Simulation summary

Crystal & Case & Theory & Remark & Result \\
\hline
amorphous InGaO_x (In/Ga = 1/1) & In atom (bonded to 5 O; 3.74 Å from the defect) at an O vacancy with one H 3.4 Å away (charge -1; as H on metal; the missing O was bonded to 3 In and 1 Ga; the metals nearest to the vacant site are In at 1.5 Å, In at 2.0 Å, Ga at 2.2 Å, In at 3.3 Å and Ga at 3.6 Å) & LAK on r2SCAN geometries & such values missed their lab check, which had only other elements; a learned potential made the glass; metals trap two of the electrons, and in HSE06 such forms are almost never as stable as charge +1 & quadrupole coupling C_Q of ¹¹⁵In 136 MHz \\
amorphous In-Ga-Zn oxide (In:Ga:Zn = 3:2:1) & In atom (bonded to 6 O at 2.05 to 2.55 Å), defect-free, quenched sample 6 & HSE06 on r2SCAN geometries & such values missed their lab check, which had only other elements; a learned potential made the glass; the sign means little, as η is near 1 & quadrupole coupling C_Q of ¹¹⁵In -294 MHz \\
InGaZnO4 in a low-density amorphous state at 4.75 g/cm³ & In atom (bonded to 5 O; to 4 O without the defect; 2.73 Å from the defect) at interstitial H (charge +1; as a hydroxyl; nearest metals Ga at 2.4 Å, Zn at 2.6 Å, In at 2.7 Å, Ga at 3.2 Å and Zn at 3.3 Å) & r2SCAN & such values missed their lab check, which had only other elements; a learned potential made the glass; includes a lasting rearrangement of the glass & quadrupole coupling C_Q of ¹¹⁵In -312 MHz; field-gradient asymmetry η 0.62 \\
amorphous InGaO_x (In/Ga = 2/1) & In atom (bonded to 5 O; 2.02 Å from the defect) at an O vacancy (charge +2; the missing O was bonded to 2 In and 1 Ga; nearest metals Ga at 2.0 Å, In at 2.0 Å, In at 2.5 Å, In at 3.4 Å and In at 3.4 Å) & LAK on r2SCAN geometries & such values missed their lab check, which had only other elements; a learned potential made the glass & quadrupole coupling C_Q of ¹¹⁵In -61 MHz \\
a-InGaZnO (In:Ga:Zn = 10:1:1) & In atom (bonded to 6 O; 2.45 Å from the defect) at an O vacancy (charge +2; the missing O was bonded to 2 In and 1 Ga; nearest metals Ga at 2.1 Å, In at 2.4 Å, In at 2.4 Å, Zn at 2.9 Å and In at 3.5 Å) & LAK on r2SCAN geometries & such values missed their lab check, which had only other elements; a learned potential made the glass & quadrupole coupling C_Q of ¹¹⁵In 100 MHz \\
a-InGaZnO (In:Ga:Zn = 4:1:1) & In atom (with a share of the trapped electrons; neighbours O at 2.08, 2.13, 2.27 and 2.44 Å; nearest metal In at 2.90 Å; 1.73 Å from the defect) at an O vacancy (charge 0; the missing O was bonded to 3 In; nearest metals In at 1.7 Å, In at 2.1 Å, In at 2.5 Å, In at 3.1 Å and In at 3.1 Å) & HSE06 on r2SCAN geometries & such values missed their lab check, which had only other elements; a learned potential made the glass; it may ionize in a larger cell & quadrupole coupling C_Q of ¹¹⁵In 233 MHz; field-gradient asymmetry η 0.29 \\
amorphous InZnO_x (In/Zn = 2/1) & In atom (bonded to 5 O; to 6 O without the defect; 2.36 Å from the defect) at an O vacancy (charge 0; the missing O was bonded to 4 In; nearest metals In at 1.4 Å, In at 2.0 Å, In at 2.4 Å, In at 2.8 Å and Zn at 3.7 Å) & r2SCAN & such values missed their lab check, which had only other elements; a learned potential made the glass & quadrupole coupling C_Q of ¹¹⁵In -129 MHz; field-gradient asymmetry η 0.71 \\
a-InGaZnO (In:Ga:Zn = 2:3:1) & In atom (neighbours O at 2.00, 2.11, 2.13, 2.30 and 2.36 Å; nearest metal Ga at 3.03 Å; 2.39 Å from the defect) at an O vacancy (charge +2; the missing O was bonded to 2 In and 2 Ga; nearest metals Ga at 2.2 Å, In at 2.4 Å, In at 2.5 Å, Ga at 3.0 Å and Ga at 3.3 Å) & r2SCAN & such values missed their lab check, which had only other elements; a learned potential made the glass & quadrupole coupling C_Q of ¹¹⁵In 213 MHz; field-gradient asymmetry η 0.55 \\
a-InGaZnO (In:Ga:Zn = 2:1:3) & In atom (with a share of the trapped electrons; neighbours O at 2.23, 2.25, 2.32 and 2.40 Å; nearest metal Zn at 2.98 Å; 1.75 Å from the defect) at an O vacancy holding one H (charge -1; as H on metal; the missing O was bonded to 2 In and 2 Zn; nearest metals Zn at 1.5 Å, In at 1.7 Å, Zn at 2.1 Å, In at 2.5 Å and In at 3.5 Å) & HSE06 on r2SCAN geometries & such values missed their lab check, which had only other elements; a learned potential made the glass; it may ionize in a larger cell; metals trap two of the electrons, and in HSE06 such forms are almost never as stable as charge +1 & quadrupole coupling C_Q of ¹¹⁵In -200 MHz; field-gradient asymmetry η 0.23 \\
amorphous InZnO_x (In/Zn = 1/2) & In atom (bonded to 5 O; 2.45 Å from the defect) at an O vacancy holding one H (charge -1; as H on metal; the missing O was bonded to 3 In and 1 Zn; nearest metals In at 2.2 Å, In at 2.2 Å, Zn at 2.3 Å, In at 2.3 Å and In at 3.1 Å) & LAK on r2SCAN geometries & such values missed their lab check, which had only other elements; a learned potential made the glass; it may ionize in a larger cell; metals trap two of the electrons, and in HSE06 such forms are almost never as stable as charge +1 & quadrupole coupling C_Q of ¹¹⁵In 201 MHz \\
a-InGaZnO (In:Ga:Zn = 4:2:3) & In atom (bonded to 5 O; to 6 O without the defect; 2.18 Å from the defect) at an O vacancy with one H 3.5 Å away (charge -1; as H on metal; the missing O was bonded to 3 In and 1 Zn; the metals nearest to the vacant site are In at 1.9 Å, In at 2.2 Å, In at 2.2 Å, In at 2.4 Å and Zn at 2.9 Å) & HSE06 on r2SCAN geometries & such values missed their lab check, which had only other elements; a learned potential made the glass; it may ionize in a larger cell; metals trap two of the electrons, and in HSE06 such forms are almost never as stable as charge +1 & quadrupole coupling C_Q of ¹¹⁵In 204 MHz \\
a-InGaZnO (In:Ga:Zn = 3:1:1) & In atom (bonded to 5 O; 3.65 Å from the defect) at interstitial H (charge -1; as a hydroxyl; nearest metals In at 2.7 Å, In at 2.7 Å, In at 2.7 Å, In at 2.8 Å and Ga at 3.1 Å) & HSE06 on r2SCAN geometries & such values missed their lab check, which had only other elements; a learned potential made the glass; metals trap two of the electrons, and in HSE06 such forms are almost never as stable as charge +1; includes a lasting rearrangement of the glass & quadrupole coupling C_Q of ¹¹⁵In 122 MHz \\